DFT results

When Mo(HBr)(NH)Br2 on β-Mo2N(001) with both Mo and N atoms in the terminating layer is calculated with rev-vdW-DF2 (remark: some starts fell apart, so it may be short-lived), the d(Mo–N) in the adsorbate is 2.02 Å and the d(N–H) in the adsorbate is 1.03 Å.